Simulation summary

Compound	Space group	Functional	Result
Ga4Zn4Ca3	Immm, orthorhombic	r2SCAN meta-GGA	C11 49.6 GPa; C12 35.7 GPa; C13 51.4 GPa; C22 126 GPa; C23 31.3 GPa; C33 115 GPa
SnNb4C2Sb	P-6m2, hexagonal	r2SCAN meta-GGA	C11 260 GPa; C12 108 GPa; C13 135 GPa; C33 275 GPa; C44 104 GPa
Sr6CuRu2O12	C2/m	r2SCAN meta-GGA	C46 0.1 GPa
Zr3IrPd	Cmcm	r2SCAN meta-GGA	C44 39.5 GPa; C55 39.4 GPa; C66 36.7 GPa
ThBa2Li2S5	C2/m, monoclinic	r2SCAN+rVV10	C46 5.6 GPa
C9H7Mo2N7O6	P-1, triclinic	r2SCAN+rVV10	C44 5.0 GPa; C55 19.7 GPa; C66 12.5 GPa; C14 6.1 GPa; C15 8.3 GPa; C16 -2.4 GPa
B2 ScAl	Pm-3m	r2SCAN meta-GGA	C11 100 GPa; C12 72.9 GPa; C44 100 GPa
VTaSi	Pnma, orthorhombic	r2SCAN meta-GGA	C11 391 GPa; C12 195 GPa; C13 104 GPa; C22 304 GPa; C23 138 GPa; C33 428 GPa